First-principles data

Q: What does PBE give for NaSrPbLaTi₄O₁₂ in P4̄2m, #111?
A: The mass density is 5.766 g/cc, the avg. NN distance r_NN is 2.096 angstrom, the a-axis length is 5.531 angstrom, the unit-cell parameter c is 7.910 angstrom, the average distance from Sr to its 12 nearest neighbors is 2.817 angstrom and the average distance from Pb to its 12 nearest neighbors is 2.790 angstrom.

Q: What does PBE give for Hf₂ZrTiO₈ in I4̄2m, #121?
A: The mass density is 7.745 g/cc, the avg. NN distance r_NN is 1.983 angstrom, the a-axis length is 5.045 angstrom, the unit-cell parameter c is 10.51 angstrom, the average distance from Hf to its 4 nearest neighbors is 2.047 angstrom and the average distance from Ti to its 4 nearest neighbors is 1.863 angstrom.

Task: estimate the PBEsol result for SnGe in I4̄m2, #119.
Answer: mass density 7.046 g/cc, avg. NN distance r_NN 2.833 angstrom, average distance from Sn to its 6 nearest neighbors 2.897 angstrom and average distance from Ge to its 6 nearest neighbors 2.897 angstrom

Q: What does r2SCAN give for YScTaNbO8 in P2?
A: The mass density is 6.115 g/cc, the avg. NN distance r_NN is 1.959 angstrom, the a-axis length is 4.982 angstrom, the cell parameter along the b axis is 5.643 angstrom, the unit-cell parameter c is 5.184 angstrom and the angle between the a and c axes of the conventional cell is 93.46 degrees.

Task: estimate the r2SCAN result for Sc3InN4 in Pm-3m.
Answer: mass density 5.414 g/cc, avg. NN distance r_NN 2.272 angstrom, a-axis length 4.543 angstrom, average distance from Sc to its 6 nearest neighbors 2.272 angstrom and average distance from In to its 6 nearest neighbors 2.272 angstrom

Task: estimate the PBEsol result for Y₂Sc₂In₂GaN₇ in Imm2, #44.
Answer: mass density 6.411 g/cc, avg. NN distance r_NN 2.252 angstrom, a-axis length 3.264 angstrom, cell parameter along the b axis 4.683 angstrom, unit-cell parameter c 22.54 angstrom and average distance from In to its 6 nearest neighbors 2.318 angstrom

Q: What does PBEsol give for Ge2BiSbTeSe4 in Cm?
A: The mass density is 6.388 g/cc, the avg. NN distance r_NN is 2.673 angstrom, the a-axis length is 12.72 angstrom, the cell parameter along the b axis is 5.766 angstrom, the unit-cell parameter c is 9.100 angstrom and the angle between the a and c axes of the conventional cell is 134.3 degrees.

Task: estimate the PBEsol result for Si₅GeN₈ in Pm, #6.
Answer: mass density 3.581 g/cc, avg. NN distance r_NN 1.742 angstrom, a-axis length 7.677 angstrom, cell parameter along the b axis 2.938 angstrom, unit-cell parameter c 7.701 angstrom and angle between the a and c axes of the conventional cell 119.8 degrees